{"formula": "Co3FeS4", "sg": "I-42m", "xc": "r2SCAN+D3(BJ)", "remark": "doubtful: the cell and its end members may not have kept one structure", "FeS–CoS mixing energy (P4/nmm endmembers as reference) [meV per atom]": -67.86}